## Cu2CaSiSe4 (No. 121), constrained to the CaCu2SiS4 lattice
HSE results
computed VBM–CBM gap: 2.30 eV

## ordered Ge0.5Si0.5C (No. 160)
GGA-PBEsol results
incompressibility: 203 GPa

## AgCu3LuMg (No. 160)
r²SCAN results
atomic volume: 16.1 Å³ per atom

## TiMo2CN2 (P3m1)
BEEF-vdW results
net magnetic moment μ: 0.07 μB per atom